- Ag₂GaAlO₄ in P-3m1, trigonal: DFT-r2SCAN me* 0.41 m₀
- Tl₂ZrBr₆ in R-3, rhombohedral: r2SCAN+rVV10 me* 1.54 m₀
- Zn3InGaS6 in R3m: DFT (LDA) me* 0.18 m₀
- KNaMgTe₂ in I-4m2, tetragonal: vdW-DF3-opt1 me* 0.20 m₀
- InAlTe₂ in Cm, monoclinic: rVV10 me* 0.28 m₀
- InSb3Se3Te3 in Pm: r2SCAN+rVV10 (remark: doubtful: the gap is so narrow that the bands may be inverted) me* 0.26 m₀
- Rb3TlSi2Se6 in P1: DFT-r2SCAN (remark: doubtful) me* 1.54 m₀
- Cd₃ZnTe₄ in Pmm2, orthorhombic: rSCAN me* 0.09 m₀
- YGe₂TaO₈ in I-4, tetragonal: DFT-PBEsol me* 1.18 m₀
- Pb₂Zn₂STe₂Se in Pm, monoclinic: DFT-PBEsol me* 0.22 m₀
- Ca₄Se₂BrCl₃ in Cm, monoclinic: DFT-r2SCAN (remark: doubtful) me* 0.67 m₀
- Sr3BrCl5 in Amm2: DFT-HSE06 me* 0.49 m₀
- MgCdZn₂TeS₃ in Cm, monoclinic: DFT-PBEsol me* 0.15 m₀
- Mg₃PCl₃ in Pm-3m, cubic: DFT-r2SCAN me* 0.36 m₀
- Al₄P₃As in R3m, rhombohedral: r2SCAN+D3(BJ) me* 0.32 m₀
- CdHgZn₂S₄ in R3m, rhombohedral: DFT-PBEsol me* 0.10 m₀
- LaInOTe2 in Aem2: DFT-HSE06 me* 1.53 m₀
- CsRbAlGaS4 in C2: DFT-PBEsol me* 0.34 m₀
- Zn₂InPN₄ in I-4, tetragonal: DFT-r2SCAN me* 0.26 m₀
- CdPb₂Zn₂Se₅ in R3m, rhombohedral: DFT-PBEsol me* 0.58 m₀
- ScSb3S6 in R-3: SOGGA me* 0.63 m₀
- CaO₃ in Aea2, orthorhombic: DFT-r2SCAN me* 1.41 m₀
- MgCd₂SeTe₂ in P3m1, trigonal: DFT-PBEsol me* 0.09 m₀
- Mg₂CdZn₂Se₅ in I-4m2, tetragonal: DFT-PBEsol me* 0.12 m₀
- MgZnSe₂ in I-42d, tetragonal: DFT-r2SCAN me* 0.18 m₀
- Ba₂BO₃Cl in P-3m1, trigonal: TM me* 0.60 m₀
- LiSr₂AuO₄ in P4/mmm, tetragonal: DFT-r2SCAN me* 1.09 m₀
- InGaAt₆ in C2, monoclinic: vdW-DF-cx (remark: doubtful) me* 0.12 m₀
- HfTiS₄ in C2/c, monoclinic: r2SCAN+rVV10 (remark: doubtful) me* 0.67 m₀
- RbLiHgTe in F-43m: AM05 me* 0.31 m₀
- BaSrSnTe3 in C2/m: DFT-r2SCAN me* 0.30 m₀
- TlIn3H4S4 in P1: SOGGA me* 0.30 m₀